Crystal  Symmetry  System  Theory  Remark  Result
scandium titanium oxide Sc<sub>2</sub>Ti<sub>2</sub>O<sub>7</sub>  Fd-3m  -  r2SCAN+U  -  mean atomic volume 11 Å^3/atom
SmMoO<sub>4</sub>Cl (001) surface  C2/m  -  DFT-r2SCAN  on (001), next to Mo and O  dissociation barrier of adsorbed H<sub>2</sub> (r2SCAN) 1.97 eV; H<sub>2</sub> dissociation barrier starting from the gas-phase molecule at the r2SCAN level 1.828 eV; DFT-r2SCAN energy of side-by-side H<sub>2</sub> dissociation products 0.75 eV; H<sub>2</sub> dissociation TS energy (r2SCAN) 1.83 eV
Cu8GeSe6  Pmn21  -  DFT-HSE06  -  calculated E<sub>gap</sub> 1.1 eV
Fe<sub>19</sub>Si<sub>12</sub>O<sub>48</sub>  P-1  v<sub>O</sub>[0] defect  DFT-r2SCAN  -  vacancy-induced Δμ<sub>tot</sub> -0.22 μ_B
cadmium zinc beryllium telluride Cd<sub>3</sub>Zn<sub>8</sub>BeTe<sub>12</sub>  P1  -  HSEsol  -  calculated band-gap energy (incl. SOC) 1.83 eV; theoretical density 5.77 g/cm^3; ΔE vs. competing phases 13 meV per atom
yttrium copper telluride Y<sub>5</sub>Cu<sub>2</sub>Te<sub>2</sub>  Cmce  -  r2SCAN+rVV10  -  E<sub>f</sub> -0.8 eV atom⁻¹
La<sub>4</sub>AsS<sub>3</sub>  I4/mmm  -  r2SCAN+rVV10  -  modulus of elasticity in shear 45 GPa; elastic modulus (E) 115 GPa
LaCu2Ga3  P6/mmm  -  DFT-r2SCAN  -  E<sub>f</sub> -0.5 eV atom⁻¹